First-principles data

Calculations on C10H10Br4Cl2N2O2U (space group P-1, triclinic) with r2SCAN+rVV10 yield an avg. Bader vol. (Cl) of 28.6 Å3.